DFT results

- Ba2SrNi3O9 (space group R-3c, #167), temperature: 600, bands: hse06, carriers: electrons, doping: 19: perturbation theory (r2SCAN+U) ε_∞ (AMSET input) 8.4
- KSnSb (space group P63mc, #186), temperature: 600, bands: hse06, carriers: electrons, doping: 19: perturbation theory (r2SCAN) ε_∞ (AMSET input) 9.8
- BaLa2ZnTe5 (space group I4/mcm, #140), temperature: 900, bands: hse06, carriers: electrons, doping: 19: perturbation theory (r2SCAN) ε_∞ (AMSET input) 9.0
- Zr2Ni2InBi (space group I-42d), temperature: 900, bands: hse06, carriers: electrons, doping: 19: perturbation theory (r2SCAN) ε_∞ (AMSET input) 21.2
- ZrSnTe3 (space group Pnma, #62): perturbation theory (r2SCAN) ε_∞ (AMSET input) 14.2
- KNaGa2BiSb7 (space group Pmn21, #31), temperature: 600, bands: hse06, carriers: electrons, doping: 19: perturbation theory (r2SCAN) ε_∞ (AMSET input) 13.7
- Ag2CdSnTe4 (space group I-4, #82), temperature: 300, bands: hse06, carriers: holes, doping: 19: perturbation theory (r2SCAN) ε_∞ (AMSET input) 11.3
- Tl4Ni3PdO14 (space group R-3m, #166), temperature: 900, bands: hse06, carriers: electrons, doping: 19: perturbation theory (r2SCAN+U) ε_∞ (AMSET input) 11.3
- Li3Sr2NbP4 (space group P-3m1), temperature: 900, bands: hse06, carriers: holes, doping: 19: perturbation theory (r2SCAN) ε_∞ (AMSET input) 7.8
- B3 magnesium telluride, temperature: 600, bands: hse06, carriers: electrons, doping: 19: perturbation theory (r2SCAN) ε_∞ (AMSET input) 5.0
- Ca2Sn (space group Pnma), temperature: 600, bands: hse06, carriers: electrons, doping: 19: perturbation theory (r2SCAN) ε_∞ (AMSET input) 14.2
- GaAlSb2 (space group P-4m2), temperature: 300, bands: hse06, carriers: electrons, doping: 19: perturbation theory (r2SCAN) ε_∞ (AMSET input) 12.3
- Y4Rh3PtSbTe3 (space group R3m, #160), temperature: 600, bands: hse06, carriers: holes, doping: 19: perturbation theory (r2SCAN) ε_∞ (AMSET input) 16.9
- Cd4BeSe5 (space group I-4, #82): perturbation theory (r2SCAN) ε_∞ (AMSET input) 6.4
- ThAl4C4 (space group I4/m, #87), temperature: 900, bands: hse06, carriers: electrons, doping: 19: perturbation theory (r2SCAN) ε_∞ (AMSET input) 11.6
- Ag2CuTaTe4 (space group P-42m), temperature: 600, bands: hse06, carriers: electrons, doping: 19: perturbation theory (r2SCAN) ε_∞ (AMSET input) 7.0
- Rb2CdZn2Sn2Sb6 (space group I-42m), temperature: 600, bands: hse06, carriers: holes, doping: 19: perturbation theory (r2SCAN) ε_∞ (AMSET input) 18.9
- LaPdBi (space group F-43m, #216), temperature: 300, bands: hse06, carriers: holes, doping: 19: perturbation theory (r2SCAN) ε_∞ (AMSET input) 19.3
- Cu2ZnIn2S5 (space group Cm): perturbation theory (r2SCAN) ε_∞ (AMSET input) 8.1
- Ba2SiSb4 (space group I-42d), temperature: 300, bands: hse06, carriers: electrons, doping: 19: perturbation theory (r2SCAN) ε_∞ (AMSET input) 13.7
- HgZnSnTe4 (space group P-421m, #113), temperature: 600, bands: hse06, carriers: electrons, doping: 19: perturbation theory (r2SCAN) ε_∞ (AMSET input) 10.6
- ordered GeSe0.5S0.5 (space group Pmc21, #26): perturbation theory (r2SCAN) ε_∞ (AMSET input) 11.8
- ordered Cs0.5Na0.5GaSb4 (space group Pmn21, #31), temperature: 600, bands: hse06, carriers: electrons, doping: 19: perturbation theory (r2SCAN) ε_∞ (AMSET input) 12.1
- cubic hafnium(IV) nitride (space group I-43d, #220): perturbation theory (r2SCAN) ε_∞ (AMSET input) 10.1
- HgAs2 (space group P-3m1, #164): perturbation theory (r2SCAN) ε_∞ (AMSET input) 11.1
- Co3IrGe3Sb6Te3 (space group R-3, #148), temperature: 300, bands: hse06, carriers: electrons, doping: 19: perturbation theory (r2SCAN) ε_∞ (AMSET input) 23.3
- Ba2LaAg5Se6 (space group C2/m): perturbation theory (r2SCAN) ε_∞ (AMSET input) 7.2
- MgSnSb2 (space group I-42d), temperature: 900, bands: hse06, carriers: holes, doping: 19: perturbation theory (r2SCAN) ε_∞ (AMSET input) 12.0
- Ag2GeTe2Se (space group Cmc21), temperature: 600, bands: hse06, carriers: holes, doping: 19: perturbation theory (r2SCAN) ε_∞ (AMSET input) 13.1
- CsSnSb (space group P63mc, #186), temperature: 600, bands: hse06, carriers: holes, doping: 19: perturbation theory (r2SCAN) ε_∞ (AMSET input) 9.9
- Si41C39 (space group P-4), temperature: 900, bands: hse06, carriers: holes, doping: 19: perturbation theory (r2SCAN) ε_∞ (AMSET input) 6.8
- Ba3Th3Au6Sb8 (space group R3, #146), temperature: 300, bands: hse06, carriers: holes, doping: 19: perturbation theory (r2SCAN) ε_∞ (AMSET input) 23.3